| Compound | Space group | Method | Result | experiment |
|---|---|---|---|---|
| tetragonal NaPb2LaTi4O12 | P-42m, tetragonal | PBE | calculated density 6.550 g cm⁻³; mean distance to the closest neighbouring atom 2.099 Å; cell length a 5.540 Å; cell parameter along the c axis 7.926 Å; mean nearest-neighbour (NN) distance of lead for a coordination number of 12 2.817 Å | - |
| BiPbP12 | P-1 | PBEsol | calculated density 5.056 g cm⁻³; mean distance to the closest neighbouring atom 2.345 Å; cell length a 5.682 Å; b-axis length 7.006 Å; mean nearest-neighbour (NN) distance of bismuth for a coordination number of 6 2.881 Å; mean nearest-neighbour (NN) distance of lead for a coordination number of 6 2.888 Å | - |
| beta-quartz GeO2 | - | PBEsol | calculated density 3.526 g cm⁻³; mean distance to the closest neighbouring atom 1.736 Å; cell length a 5.381 Å; cell parameter along the c axis 5.896 Å; mean nearest-neighbour (NN) distance of germanium for a coordination number of 4 1.736 Å | GeO2 (phase not stated): density = 4.28 g/cm³ |
| monoclinic WTeSe | Pm, monoclinic | r2SCAN+rVV10 | calculated density 9.265 g cm⁻³; mean distance to the closest neighbouring atom 2.599 Å; cell length a 5.920 Å; b-axis length 3.422 Å; cell parameter along the c axis 13.82 Å; β (conventional cell) 90.02 deg | - |